Simulation summary

At the ωB97M-V/SMD//B3LYP-D4 level, NbO(OH)2–ONbO(OH)2 + H3O⁺(aq) (Nb–O acid hydrolysis, Nb2O5 cluster model) (hydrolytic pathway, 1 M etchant, 3 added explicit waters) (remark: this method missed its lab check; includes the metal's uptake of water; the metal may hold too few waters; forms with a further bridge, which can be much lower, were left out) shows a ΔE<sub>el</sub>(separated reactants → reactant complex) of -102.1 kJ/mol, an electronic activation energy ΔE‡ for breaking the Nb–O bond, referenced to infinitely separated reactants of -51.9 kJ/mol and an electronic energy of the post-reaction complex with respect to the separated reactants of -49.3 kJ/mol.
At the ωB97M-V/SMD//B3LYP-D4 level, H<sub>3</sub>PO<sub>4</sub> attack on a Si(OH)<sub>3</sub>-OGe(OH)<sub>3</sub> cluster representing oxidized SiGe with Si–O bond rupture in aqueous medium (3 further explicit waters, etchant at 1 mol/L, associative path) (remark: this method missed its lab check) shows a ΔE<sub>el</sub>(separated reactants → reactant complex) of -67.3 kJ/mol, an electronic energy ΔE of the first TS (formation of the silicon-oxygen bond) with the isolated reactants as zero of -23.6 kJ/mol, an electronic energy of the adduct intermediate relative to the separated reactants of -43.2 kJ/mol, an electronic energy of TS2 (Si-O bond cleavage and H transfer) relative to the separated reactants of -14.3 kJ/mol and an electronic energy of the post-reaction complex with respect to the separated reactants of -60.2 kJ/mol.
At the ωB97M-V/SMD//B3LYP-D4 level, the aqueous cleavage of the Si-O bond of SiF3-OSi(OH)2F (a cluster model of SiO2) by HF2⁻ (3 further explicit waters, etchant at 1 mol/L, associative path) (remark: this method missed its lab check) shows a ΔE<sub>el</sub>(separated reactants → reactant complex) of -69.3 kJ/mol, a ΔE<sub>elec</sub> of TS1 (Si–F formation, H transfer) vs. separated reactants of -68.1 kJ/mol, an electronic energy ΔE of the first intermediate (an adduct) with the separated reactants as zero of -115.7 kJ/mol, an electronic energy of the second transition state relative to the separated reactants (Si-F forms and H transfer) of -97.2 kJ/mol, a ΔE<sub>elec</sub> of INT2 (adduct) vs. separated reactants of -128.5 kJ/mol and an E<sub>elec</sub>(TS3, H transfer) − ΣE_elec(isolated reactants) of -130.7 kJ/mol.
At the ωB97M-V/SMD//B3LYP-D4 level, the Si(NH<sub>2</sub>)<sub>3</sub>-NH<sub>2</sub> + H<sub>3</sub>PO<sub>4</sub> reaction in water (Si–N bond breaking, silicon nitride cluster model) (3 further explicit waters, etchant at 1 mol/L, associative path) (remark: this method missed its lab check) shows a ΔE<sub>el</sub>(separated reactants → reactant complex) of -89.3 kJ/mol, a ΔE<sub>elec</sub> of TS1 (Si–O formation, H transfer) vs. separated reactants of -69.4 kJ/mol, an electronic energy ΔE of the first intermediate (an adduct) with the separated reactants as zero of -173.0 kJ/mol, a ΔE<sub>elec</sub> of INT2 (adduct) vs. separated reactants of -172.6 kJ/mol, a second-step (2 H transfers) transition-state electronic energy relative to the reactants at infinite separation of -133.5 kJ/mol and a ΔE<sub>elec</sub> of the adduct intermediate Int3 vs. separated reactants of -160.1 kJ/mol.